First-principles data

| Compound | Space group | Functional | Result |
|---|---|---|---|
| RuC₄O₄I₂ | C2/c | r2SCAN+rVV10 | theoretical minimum direct band gap with spin-orbit coupling 2.44 eV |
| La₂Ni₃AgSb₄ | P4̄m2 | r2SCAN | volume-normalized absorption cross section of a small nanosphere in water (400–700 nm) 16 μm²/μm³; volume-normalized absorption cross section of a small nanosphere in water (700–1350 nm) 6.5 μm²/μm³ |
| HgS | P4₂/mnm | r2SCAN+rVV10 | dNN(Hg–S) 2.50 Å |
| Sr2Zn5Sn | Cmcm | r2SCAN | Zn–Zn nearest-neighbor distance 2.57 Å; dNN(Zn–Sn) 2.74 Å; dNN(Sr–Zn) 3.23 Å |
| CaPdZn₂Si | Imm2 | r2SCAN | ⟨q_Bader⟩(Ca) 1.42 e; ⟨q_Bader⟩(Pd) -0.90 e; ⟨q_Bader⟩(Zn) -0.11 e; ⟨q_Bader⟩(Si) -0.30 e |
| Ba₂CuCr₂F₁₄ | C2/c | r2SCAN+U | principal EFG component Vzz at the Ba site -6.85 ×10²¹ V/m²; quadrupole asymmetry parameter for barium 0.61; abs(CQ) for Ba 39.1 MHz; highest nuclear quadrupole resonance frequency of barium 20.7 MHz; principal EFG component Vzz at the Cu site -16.0 ×10²¹ V/m²; quadrupole asymmetry parameter for copper 0.68 |
| BaInTaO₅ | C2/c | HSE06 | theoretical band gap Eg 4.28 eV |
| CaGe₃S₄ | Cmcm | r2SCAN + spin-orbit coupling | SOC-induced valence-band spin splitting 0.00 meV; linear-in-k valence-band spin-splitting parameter 0.00 eV Å; spin splitting ΔCB 0.00 meV; SOC-induced spin-splitting parameter α (conduction band) 0.00 eV Å |